We ran r²SCAN on an O atom (neighbours Ga at 1.84 Å (which has 3 O), Zn at 1.92 Å (4 O), In at 2.08 Å (5 O); 2.85 Å from the defect) at an O vacancy (charge +1; the missing O was bonded to 2 In and 1 Ga; nearest metals In at 1.8 Å, Ga at 2.0 Å, Zn at 3.0 Å, In at 3.1 Å and Ga at 3.4 Å) in a-InGaZnO4 (low density, 4.75 g/cc) (remark: a learned potential made the glass; this form is never the stable one in HSE06) and found that its net s spin on the atom (in its PAW sphere) is 0.004 electrons and its net p spin on the atom (in its PAW sphere) is 0.060 electrons.